Simulation summary

formula & symmetry & case & theory & remark & result \\
\hline
ordered Ga₀.₅Al₀.₅As₀.₇₅Sb₀.₂₅ & Cmm2, no. 35 & neutral missing arsenic atom (site 2 of 2), supercell size: 32 atoms, reference: pure elements & DFT-PBEsol & - & formation energy 3.00 eV \\
RbGaPH & P3m1, no. 156 & (112̄0) face, 5.9 Å thick layer & HISS & - & ionization potential 4.08 eV \\
CN & Pnnm, no. 58 & - & PET-MAD-S 1.6 (machine-learned potential) & - & volume 6.2 Å³ per atom \\
ordered AgAl₀.₅In₀.₅Se₂ & C2, no. 5 & - & DFT-r2SCAN & - & volume 26.3 Å³ per atom \\
intermetallic MnFe₂Co₃ & Cmmm, no. 65 & (010) face, 4.0 Å thick layer & DFT-r2SCAN & doubtful: it includes the strain energy of another functional's geometry & surface energy 2.27 J/m² \\
NbMoSi & Pnma & neutral Mo vacancy, 24-atom cell, from the pure elements & DFT-HSE06 & doubtful: it includes the strain energy of another functional's geometry & formation energy 1.56 eV \\
orthorhombic Ba2SiO4 & Pnma & Bi substituting for Si, 1 in 4 & DFT-PBEsol & - & substitution energy 8.20 eV \\
In₅NP₂Sb₂ & R3m, no. 160 & (112̄0) face, 6.3 Å thick layer & DFT-PBEsol & doubtful: the cells may differ in a second way, such as a distortion that only some of them made, so their differences needn't come from the stated change & electron affinity 4.38 eV \\
Sc2Ru3In & Cmmm & - & DFT-PBEsol & - & density of states within about 0.4 eV of the Fermi level 0.940 states/eV per atom \\
intermetallic RuNi₄ & Immm, no. 71 & - & SevenNet-0 (machine-learned potential) & - & shear modulus (Hill average) 72.30 GPa; Young's modulus (Hill average) 197.2 GPa; Poisson's ratio (Hill average) 0.364; longitudinal speed of sound in a polycrystal 5.894 km/s; transverse speed of sound in a polycrystal 2.725 km/s; elastic Debye temperature 405.4 K \\
AcPtI (actinium platinum iodide) & - & bromine at the iodine position in a sheet, 25% Br doping & DFT-PBEsol & - & theoretical widest gap near the Fermi level 0.764 eV; theoretical gap between filled and empty levels 0.764 eV \\
Hf₂Zr₄CN₅ & Pmmm, no. 47 & oxygen at the nitrogen position (site 1 of 3), 1/20 substitution & r2SCAN+D3(BJ) & - & substitution energy -1.34 eV \\
intermetallic Ca₂Cu₃ & P3̄m1, no. 164 & (101̄0) face, 10.6 Å thick layer & r2SCAN+rVV10 & - & surface energy 1.20 J/m² \\
CsGaBiH & P3m1 & (11-20) surface, 11.3 Å film & HISS & - & ionization potential 4.09 eV \\
Cd₂AlBiO₆ (cadmium aluminum bismuth oxide) & R3, no. 146 & indium at the cadmium position (site 2 of 2), 1/8 substitution & PET-OMat-S (machine-learned potential) & - & substitution energy -1.24 eV \\
BaMnRuP₂ (barium manganese ruthenium phosphide) & I4̄m2, no. 119 & (100) face, 7.8 Å thick layer & rMS-RPBEl & doubtful: it includes the strain energy of another functional's geometry & surface energy 1.15 J/m² \\